| compound | theory | remark | solute segregation energy from the preferred site in bulk copper (negative for binding) [eV] |
|---|---|---|---|
| intergranular diffusion of C along the Σ5 (210)[001] symmetrical tilt boundary in fcc Cu | DFT (PBEsol) | the same calculation in r2SCAN missed its lab check | -0.86 |